At the PBE0-D3(BJ)/SMD//B3LYP-D4 level, aqueous Ge-Si oxidation by CH3CO3H (SiGe cluster model: GeH(GeH3)2-SiH3) (3 further explicit waters, etchant at 1 mol/L, one-step oxidation) (remark: this method missed its lab check; the change with temperature is unreliable; ωB97M-V's barriers for Ge and SiGe are far above those from measured etch rates) shows a log10 of the Eyring rate per bond in s⁻¹ (80 °C, 1 mol/L of etchant) of -3.0.

At the PBE0-D3(BJ)/SMD//B3LYP-D4 level, the H3PO4-assisted Si(NH2)3-NH2 + H2O reaction (aqueous Si–N cleavage, silicon nitride cluster model) (3 further explicit waters, etchant at 1 mol/L, associative path) (remark: this method missed its lab check; the change with temperature is unreliable; ωB97M-V's Si-N barriers are far below those from measured etch rates) shows a log10 of the Eyring rate per bond in s⁻¹ (80 °C, 1 mol/L of etchant) of 6.8 and a log10 of the Eyring rate per bond in s⁻¹ (160 °C, 1 mol/L of etchant) of 7.7.

At the r²SCAN-D4/SMD//B3LYP-D4 level, the oxidation of the Si–H bond in the SiGe cluster model SiH(GeH3)F–H by HO2⁻ in water (3 further explicit waters, etchant at 1 mol/L, multistep oxidation) (remark: this method missed its lab check; the change with temperature is unreliable) shows a log10 of the Eyring rate per bond in s⁻¹ (80 °C, 1 mol/L of etchant) of 8.5.

According to DLPNO-CCSD(T)/CBS//B3LYP-D4 plus ωB97M-V/SMD solvation, Si–O bond cleavage by aqueous OH⁻ in the low-k organosilicate cluster model Si(CH3)2F-OSiH3 (3 further explicit waters, etchant at 1 mol/L, associative path) (remark: this method missed its lab check; the change with temperature is unreliable) has a log10 of the Eyring rate per bond in s⁻¹ (80 °C, 1 mol/L of etchant) of 3.2.